Computed values

zinc-blende CdSe (space group F-43m), Sb substituting for Cd, 1 in 16 by DFT-r2SCAN → a 6.182 angstrom, mean dopant–neighbour distance over the 4 closest atoms 2.808 angstrom, volume change per atom 2.379 %
RuIr₃ (space group P6₃/mmc), Mn_Ru center, substituted fraction x = 1/6 by DFT-r2SCAN → average DOS within approximately ±0.4 eV of the Fermi level 1.014 states/eV per atom, degree of spin polarisation around EF 2.08 %, total spin magnetic moment of the cell 2.723 Bohr magnetons, largest local magnetic moment (spin contribution) 3.680 Bohr magnetons
Sr6LiMgPd6 (space group C2/m) by PET-MAD-S 1.6 (machine-learned potential) → formation energy -0.6 eV atom⁻¹
geikielite (MgTiO₃) (space group R-3), In_Mg center, substituted fraction x = 1/8 by BLYP (remark: doubtful: it includes the strain energy of another functional's geometry) → energy of substitution 4.9 eV
Lu₂Sc₂CS₃ (space group Cmmm) by DFT-HSE06 → calculated energy band gap 0.0 eV
Ga₂SiS (space group I-42d), (110) slab, 9.8-Å-thick slab by HISS → calculated energy band gap 1.7 eV
Cd₆HgSe₇ (space group R3m), Mg_Cd center (site 4 of 6), substituted fraction x = 1/18 by PET-OMAD-S (machine-learned potential) → energy of substitution -1.3 eV
LaIrSbO (space group P4/nmm), (100) slab, 6.3-Å-thick slab by vdW-DF-C09 → average DOS within approximately ±0.2 eV of the Fermi level 0.522 states/eV per atom
α-La₂W₂O₉, Na_La center (site 1 of 2), substituted fraction x = 1/4 by SCAN+rVV10 → total spin magnetic moment of the cell 0.000 Bohr magnetons
MnFe (space group P-6m2) by BEEF-vdW → average DOS within approximately ±0.4 eV of the Fermi level 1.291 states/eV per atom
Mg₄AgCu (space group I422), (100) slab, 16.2-Å-thick slab by DFT-HSE06 (remark: doubtful: it includes the strain energy of another functional's geometry) → surface energy γ 1.0 J/m²
1:2 ordered perovskite Ba₃CoTa₂O₉, W_Ta center, substituted fraction x = 1/4 by DFT-r2SCAN → total spin magnetic moment of the cell 5 Bohr magnetons, largest local magnetic moment (spin contribution) 2.440 Bohr magnetons